1. LaZnGeI in R-3m: rev-vdW-DF2 electron band mass 0.55 m₀
2. NaKPH in P3m1, No. 156, -1.5% [11-20] uniaxial strain: GGA-PBEsol electron band mass 0.27 m₀
3. ScAl2N3 in Amm2: r²SCAN electron band mass 0.65 m₀
4. Cs2HfBr5I in I4mm, +2% biaxial strain in the (110) plane, other dimensions held: LAK (remark: doubtful) electron band mass 1.66 m₀
5. InCs2Cl5 in P4/mmm, No. 123: r2SCAN+D3(BJ) electron band mass 0.68 m₀
6. C7H8N4O in P21, No. 4: DFT-LDA (remark: doubtful) electron band mass 6.57 m₀
7. CH2ClI in Pna21, No. 33, at p = 2 GPa: HSE06+D3(BJ) electron band mass 1.08 m₀
8. CH3N3O2Se in P-1, No. 2, +0.8% biaxial strain parallel to (010): r2SCAN+D3(BJ) (remark: doubtful) electron band mass 3.41 m₀
9. InAl3Ga4As6Sb2 in Cm, No. 8, -1.2% [100] uniaxial strain: r²SCAN electron band mass 0.08 m₀
10. perfluoronaphthalene (C10F8), uniaxial [010] strain of +2.4%, laterally clamped: r2SCAN+D3(BJ) (remark: doubtful) electron band mass 8.94 m₀
11. CaS2C2O6F6 in R-3, +2.4% biaxial strain in the (0001) plane, other dimensions held: rev-vdW-DF2 electron band mass 0.87 m₀
12. CH7N7O4 in Pc: LAK (remark: doubtful) electron band mass 5.76 m₀
13. C16H10ZnN4O2 in P-1, No. 2: r²SCAN (remark: doubtful) electron band mass 5.30 m₀
14. Pb2H2Cl4 in P21/c, No. 14: OFR2 electron band mass 0.94 m₀
15. C20H10Br8O4 in P-1, No. 2: DFT-LDA (remark: doubtful) electron band mass 1.92 m₀
16. InSbF6 in C2/m, No. 12, uniaxial [100] strain of +3%, laterally clamped: HSE electron band mass 0.48 m₀